Calculated properties

| crystal | space group | functional | remark | result |
|---|---|---|---|---|
| TaHfSi<sub>2</sub>CGe<sub>3</sub> | Cm, #8 | LDA | doubtful: it includes the strain energy of another functional's geometry | formation energy 0.10 eV/atom |
| intermetallic MgScRhSn | F-43m, #216 | r2SCAN+rVV10 | doubtful | mean Fermi velocity 6.183 10⁵ m/s |
| AlRhF<sub>6</sub> (aluminum rhodium fluoride) | R-3, #148 | GGA-PBEsol | - | mean electron effective mass 4.44 m_e |
| intermetallic Pt<sub>2</sub>AgZn | P4/mmm, #123 | PET-OMat-S (machine-learned potential) | without LO-TO splitting | highest zone-center phonon frequency 206 cm-1 |